Calculated properties

With DFT-r2SCAN, we obtain for Sr₂Ni₇ (No. 166) a ρλ along the worst axis of 25.3 ×10⁻¹⁶ Ω m² and a spin polarization of the current of 17 %.